Simulation summary

An In atom (bonded to 5 O; 2.84 Å from the defect) at an O vacancy (charge 0; the missing O was bonded to 2 In, 1 Ga and 1 Zn; nearest metals In at 1.9 Å, Ga at 2.2 Å, Zn at 2.4 Å, In at 2.8 Å and Ga at 3.5 Å) in amorphous oxide with a metal composition of In:Ga:Zn = 2:3:1 was studied in HSE06 on r²SCAN geometries (remark: such values missed their lab check, which had only other elements; a learned potential made the glass), where its quadrupole coupling C_Q of ¹¹⁵In equals 199 MHz.

Within LAK on r²SCAN geometries, an In atom (bonded to 5 O; 3.63 Å from the defect) at interstitial H (charge -1; as H on metal; nearest metals In at 1.8 Å, Ga at 2.5 Å, Ga at 2.8 Å, Ga at 2.9 Å and Ga at 3.0 Å) in a-In-Ga-O (cation ratio In:Ga = 2:1) (remark: such values missed their lab check, which had only other elements; a learned potential made the glass; usually not the lowest form at this charge; includes a lasting rearrangement of the glass) is found to have a quadrupole coupling C_Q of ¹¹⁵In of 205 MHz.

Within HSE06 on r²SCAN geometries, an In atom (bonded to 5 O; 3.63 Å from the defect) at an O vacancy holding two H (charge 0; as two H on metals; the missing O was bonded to 3 In; nearest metals In at 2.0 Å, In at 2.3 Å, In at 2.5 Å, Zn at 2.9 Å and In at 3.4 Å) in a-In-Zn-O (cation ratio In:Zn = 5:1) (remark: such values missed their lab check, which had only other elements; a learned potential made the glass) is found to have a quadrupole coupling C_Q of ¹¹⁵In of -117 MHz.

Within DFT (r2SCAN), an In atom (bonded to 5 O; 2.93 Å from the defect) at an O vacancy (charge +2; the missing O was bonded to 2 In and 1 Zn; nearest metals Zn at 1.5 Å, In at 2.1 Å, Zn at 2.7 Å, In at 2.9 Å and Zn at 3.1 Å) in amorphous In-Zn oxide (In:Zn = 2:1) (remark: such values missed their lab check, which had only other elements; a learned potential made the glass; the sign means little, as η is near 1) is found to have a quadrupole coupling C_Q of ¹¹⁵In of -238 MHz and a field-gradient asymmetry η of 0.91.

Within DFT (r2SCAN), an In atom (with a share of the trapped electrons; neighbours O at 2.25, 2.30, 2.31, 2.34 and 2.44 Å; nearest metal In at 3.09 Å; 3.0 Å from the defect) at interstitial H (charge -1; as a hydroxyl; nearest metals Ga at 2.5 Å, In at 2.7 Å, In at 2.9 Å, In at 2.9 Å and In at 3.0 Å) in amorphous oxide with a metal composition of In:Ga:Zn = 3:2:1 (remark: such values missed their lab check, which had only other elements; a learned potential made the glass; it may ionize in a larger cell; metals trap two of the electrons, and in HSE06 such forms are almost never as stable as charge +1; includes a lasting rearrangement of the glass) is found to have a quadrupole coupling C_Q of ¹¹⁵In of -199 MHz and a field-gradient asymmetry η of 0.80.

Within HSE06 on r²SCAN geometries, an In atom (bonded to 6 O; to 7 O without the defect; 2.53 Å from the defect) at an O vacancy (charge 0; the missing O was bonded to 2 In and 2 Ga; nearest metals Ga at 1.5 Å, Ga at 1.7 Å, In at 2.5 Å, In at 2.7 Å and In at 3.6 Å) in amorphous In-Ga oxide (In:Ga = 3:1) (remark: such values missed their lab check, which had only other elements; a learned potential made the glass) is found to have a quadrupole coupling C_Q of ¹¹⁵In of 234 MHz.

Within HSE06 on r²SCAN geometries, an In atom (bonded to 6 O; to 7 O without the defect; 3.52 Å from the defect) at interstitial H (charge -1; as H on metal; nearest metals Zn at 1.7 Å, Zn at 1.7 Å, In at 3.2 Å, In at 3.2 Å and Zn at 3.5 Å) in amorphous oxide with a metal composition of In:Ga:Zn = 2:1:2 (remark: such values missed their lab check, which had only other elements; a learned potential made the glass; usually not the lowest form at this charge) is found to have a quadrupole coupling C_Q of ¹¹⁵In of -204 MHz.

Within DFT (r2SCAN), an In atom (bonded to 5 O; 3.75 Å from the defect) at an O vacancy (charge 0; the missing O was bonded to 1 In and 3 Zn; nearest metals In at 1.5 Å, Zn at 1.9 Å, Zn at 2.2 Å, Zn at 2.9 Å and Zn at 3.3 Å) in a-In-Zn-O (cation ratio In:Zn = 1:1) (remark: such values missed their lab check, which had only other elements; a learned potential made the glass) is found to have a quadrupole coupling C_Q of ¹¹⁵In of -110 MHz and a field-gradient asymmetry η of 0.38.

Within HSE06 on r²SCAN geometries, an In atom (bonded to 5 O; 3.03 Å from the defect) at an O vacancy holding two H (charge +2; as one H on metal and a hydroxyl; the missing O was bonded to 1 In and 2 Ga; nearest metals Ga at 1.9 Å, In at 2.2 Å, Ga at 2.5 Å, Ga at 2.8 Å and Ga at 3.6 Å) in amorphous In-Ga oxide (In:Ga = 1:2) (remark: such values missed their lab check, which had only other elements; a learned potential made the glass) is found to have a quadrupole coupling C_Q of ¹¹⁵In of 315 MHz.

Within LAK on r²SCAN geometries, an In atom (bonded to 6 O; 3.57 Å from the defect) at an O vacancy (charge +2; the missing O was bonded to 1 In and 2 Ga; nearest metals Ga at 2.1 Å, Ga at 2.2 Å, In at 2.8 Å, In at 3.4 Å and In at 3.5 Å) in amorphous oxide with a metal composition of In:Ga:Zn = 3:1:1 (remark: such values missed their lab check, which had only other elements; a learned potential made the glass; the sign means little, as η is near 1) is found to have a quadrupole coupling C_Q of ¹¹⁵In of 168 MHz.

Within LAK on r²SCAN geometries, an In atom (bonded to 5 O; 3.01 Å from the defect) at interstitial H (charge -1; as H on metal; nearest metals In at 1.9 Å, In at 2.0 Å, In at 3.0 Å, Zn at 3.5 Å and Zn at 3.6 Å) in amorphous oxide with a metal composition of In:Ga:Zn = 2:1:3 (remark: such values missed their lab check, which had only other elements; a learned potential made the glass; usually not the lowest form at this charge; includes a lasting rearrangement of the glass; the sign means little, as η is near 1) is found to have a quadrupole coupling C_Q of ¹¹⁵In of -196 MHz.

An In atom (bonded to 5 O; to 6 O without the defect; 2.95 Å from the defect) at interstitial H (charge -1; as a hydroxyl; nearest metals In at 2.5 Å, In at 2.6 Å, In at 2.7 Å, In at 2.9 Å and In at 3.0 Å) in amorphous In2O3 was studied in LAK on r²SCAN geometries (remark: such values missed their lab check, which had only other elements; a learned potential made the glass; it may ionize in a larger cell; metals trap two of the electrons, and in HSE06 such forms are almost never as stable as charge +1), where its quadrupole coupling C_Q of ¹¹⁵In equals 124 MHz.

An In atom (bonded to 6 O; 3.67 Å from the defect) at an O vacancy (charge 0; the missing O was bonded to 1 In, 1 Ga and 1 Zn; nearest metals Ga at 1.4 Å, Zn at 1.6 Å, In at 2.1 Å, Zn at 3.3 Å and Zn at 3.4 Å) in amorphous oxide with a metal composition of In:Ga:Zn = 5:1:3 was studied in DFT (r2SCAN) (remark: such values missed their lab check, which had only other elements; a learned potential made the glass), where its quadrupole coupling C_Q of ¹¹⁵In equals -136 MHz and its field-gradient asymmetry η equals 0.47.